Co2Cu3Al2 (C2/m, #12) / PBEsol / volume 11.6 Å³/atom
(100)-oriented Ca2PtO4 surface (Pbam, #55), 14.3 Å thick layer / vdW-DF-C09 (remark: doubtful: it includes the strain energy of another functional's geometry) / surface energy 2.27 J/m2
ThPtIn (P-62m, #189) / r2SCAN / formation energy -1.09 eV/atom
Y4SbP2Bi (P4/mmm) / r2SCAN / volume 26.9 Å³/atom
(010)-oriented YAgSi surface (Pnma, #62), 8.3 Å thick layer / WC / work function 3.90 eV
Sr7H12Cl2 (P-6), Na substituting for Sr (3-fold site), 1 in 14 / HSE06 (remark: doubtful: it includes the strain energy of another functional's geometry) / substitution energy 4.18 eV
(11-20)-oriented Mg4RhAu2Ag surface (R-3m, #166), 6.8 Å thick layer / optPBE-vdW (remark: doubtful: it includes the strain energy of another functional's geometry) / surface energy 1.02 J/m2
Ag4CdGe2S7 (Cc, #9), substitutional boron impurity at the germanium site (BGe) (site 2 of 2), 1 out of 4 / r2SCAN / substitution energy 0.84 eV
(100)-oriented LaFeSi2 surface (Cmcm, #63), 4.1 Å thick layer / BEEF-vdW / work function 3.51 eV
InAuNiSn (P3m1, #156), neutral tin vacancy (VSn) (site 3 of 3), supercell of 36 atoms / HSE06 / density of states within about 0.4 eV of the Fermi level 0.380 states/eV per atom
AlGa5N5P (P1, #1) / HSE06 / calculated band gap 2.51 eV
HfTi2C3 (I4/mmm) / r2SCAN / formation energy -1.02 eV/atom
(11-20)-oriented Mg6Ir2Ag surface (P-3m1, #164), 9.1 Å thick layer / r2SCAN+SOC (remark: doubtful: it includes the strain energy of another functional's geometry) / surface energy 1.12 J/m2
K3BAs2 (C2/c), (110) surface, 19.0 Å film / PBEsol / electron affinity 1.64 eV
theta-Al2O3 (C2/m, #12), substitutional arsenic impurity at the oxygen site (AsO) (site 1 of 3), 1 out of 36 / r2SCAN+rVV10 (remark: doubtful: the cell isn't fully relaxed) / net spin moment of the cell 1 μB / largest spin moment on one atom 0.334 μB
Ti3Mn3Cr2 (R-3m) / optB88-vdW (remark: doubtful: it includes the strain energy of another functional's geometry) / formation energy -0.17 eV/atom
Y4HfN5 (I4/m, #87) / r2SCAN / volume 13.9 Å³/atom
IrNi2 (I4/mmm), Pt substituting for Ir, 20% Pt / LDA (remark: doubtful) / net spin moment of the cell 0.871 μB / largest spin moment on one atom 0.080 μB
(100)-oriented Hf2Te surface (C2/m, #12), 22.6 Å thick layer / r2SCAN / density of states within about 0.2 eV of the Fermi level 0.656 states/eV per atom
Y4SnSbSeS (P2/m) / WC / density of states within about 0.4 eV of the Fermi level 0.323 states/eV per atom
CaPt3Al2 (P6/mmm, #191) / PBEsol / shear modulus (Hill average) 78.11 GPa / Young's modulus (Hill average) 199.3 GPa / elastic constant C11 249.5 GPa / elastic constant C12 71.87 GPa / elastic constant C13 105.4 GPa / elastic constant C33 276.4 GPa
BaZn2GeSi (I4mm, #107), substitutional strontium impurity at the barium site (SrBa), 1 out of 5 / r2SCAN / density of states within about 0.4 eV of the Fermi level 0.162 states/eV per atom
Pt8Sb (I4/mmm, #139) / r2SCAN / lattice constant a 8.426 Å / lattice constant c 4.002 Å
(10-10)-oriented CaPtAl surface (P-62m, #189), 5.9 Å thick layer / PBEsol (remark: doubtful) / work function 2.89 eV